DFT results

1. RhGe₂Te₂Se₂ [C2/m]: r²SCAN+rVV10 states at the Fermi level 0.32 per eV per atom
2. Sr₂Ag₄SnSb₃ [P4̄m2]: r²SCAN+rVV10 states at the Fermi level 0.31 per eV per atom